{"compound": "gas-phase reaction TiI(OMe)3 → Ti(OMe)3 + I", "method": "a collision-limit estimate on PBE0-D3(BJ)", "remark": "not checked against measurements", "upper-limit estimate of log10(k∞ / s⁻¹) at T = 200 °C": -12.7, "upper-limit estimate of log10(k∞ / s⁻¹) at T = 300 °C": -7.4, "upper-limit estimate of log10(k∞ / s⁻¹) at T = 400 °C": -3.7}
{"compound": "an S vacancy with added F near the interface of amorphous HfO2 on monolayer WS2", "system": "1.5 Å into the monolayer WS2 from interface 1", "method": "r2SCAN+rVV10", "remark": "one site in one model; includes a wider rearrangement of the stack; its depth differs with its charge; not checked against measurements", "binding energy (positive if bound) relative to interstitial F 0.9 Å into the amorphous HfO2 (Fermi level at the CBM of monolayer WS2) [eV]": -1.13}
{"compound": "F diffusion along the Σ3 (110) twist grain boundary in bcc W", "method": "r²SCAN", "remark": "this method missed its lab check", "F_i migration barrier, [1-12] direction [eV]": 0.73, "F_i migration barrier, [1-1-1] direction [eV]": 0.76}
{"compound": "reaction Si3H8* + I* → SiH3SiH2SiH2* + HI* on Si-terminated Mo3Si(110) precovered with 5.9 I per nm²", "system": "1.35 nm² cell", "method": "rev-vdW-DF2", "remark": "this method missed its lab check on clean surfaces' barriers; the layer rearranges into a higher form than its reference, and a lower one may exist", "transition-state energy relative to the separately adsorbed products [eV]": 1.52}